According to r2SCAN, Na2Rh3PtB4 (space group C222) has a D_calc of 6.99 g/cm^3, a cohesive energy Ec of 5.27 eV/atom and a Fermi-level density of states of 0.172 per eV per atom.